DFT results

HISS gives tetragonal Al3CoPt2 (P4/mmm) an average DOS within approximately ±0.2 eV of the Fermi level of 0.197 states/eV per atom.